Calculated properties

## FeNiZn2 (P4/mmm), (110) surface, 3.7 Å film
PBEsol+DMFT results
largest persistent d-electron local moment in the paramagnet: 2.232 Bohr magnetons
largest instantaneous d-shell magnetic moment: 2.518 Bohr magnetons